Simulation summary

* amorphous InGaZnO_x (In/Ga/Zn molar ratio 2/1/3), In atom (neighbours O at 2.11, 2.23, 2.24, 2.25 and 2.62 Å; H at 1.73 Å; nearest metal Ga at 3.12 Å; 1.73 Å from the defect) at interstitial H (charge -1; as H on metal; nearest metals In at 1.7 Å, Ga at 2.6 Å, Zn at 2.7 Å, Ga at 2.8 Å and Zn at 3.1 Å): r²SCAN ΔSCF (remark: not checked against measurements; a learned potential made the glass; usually not the lowest form at this charge; includes a lasting rearrangement of the glass; without the cell's charged background, about 0.2 eV higher per unit of positive charge) In 3d BE shift vs. mean In BE of the defect-free film -0.06 eV